Calculated properties

compound  space group  lab value  theory  result
As<sub>2</sub>SeS<sub>2</sub>  Cm  As2SeS2 (amorphous): optical gap = 1.79 eV (298 K, glass; edge at 15% transmission, 0.178 cm thick (absorption about 8 cm-1), optical transmission)  PBE+D3(BJ)  theoretical band gap 0.7 eV
WMoSi4  P21/m  -  DFT-PBE  elastic Debye temperature 658.6 K